First-principles data

formula & symmetry & case & method & result \\
\hline
PdSnF6 & R-3, #148 & (0001)-plane biaxial strain: +1.5% & mBEEF & density of states within about 0.2 eV of the Fermi level 0.756 states/eV per atom; energy relative to the unstrained cell -0.336 meV/atom; mean in-plane stress, positive in tension 0.248 GPa \\
BeZn2S3 & Imm2, #44 & - & DFT (r2SCAN) & hole mass (harmonic mean over directions) 0.482 m_e \\
La2MnZnN & P4/mmm & - & hybrid DFT (HSE06) & calculated band gap 0.00 eV \\
MgMoSe4 & C2/c, #15 & (010)-plane biaxial strain: -3% & r2SCAN+rVV10 & volume 23.9 Å³/atom \\